First-principles data

With r2SCAN meta-GGA, we obtain for Nb4SnBa6O18(10-17) [No. 166] (outermost layer a half-occupied layer of O, subsurface Sn, from the bulk band edges) an electron affinity χ of 2.27 eV.

Calculations on CuYSrSe2S(011) [No. 63] (outermost layer Cu, subsurface Se, from the bulk band edges) with r2SCAN meta-GGA yield an electron affinity χ of 4.09 eV.

With r2SCAN meta-GGA, we obtain for ordered BaZr0.75Ti0.25O3(100) [No. 107] (outermost layer Ba4O4, subsurface Zr3TiO8, from the bulk band edges) an electron affinity χ of 0.63 eV.

With r2SCAN meta-GGA, we obtain for the (110) surface of ZnBeS2 [Pna21] (ending in S over Be, from the bulk band edges) an electron affinity χ of 2.47 eV.